First-principles data

DFT (PBE) run on Co₃SrBa₂O₆ (No. 5) (remark: doubtful: it includes the strain energy of another functional's geometry) finished: energy of mixing from BaCoO2 and SrCoO2 in the P3121 structure = -1.799 meV/atom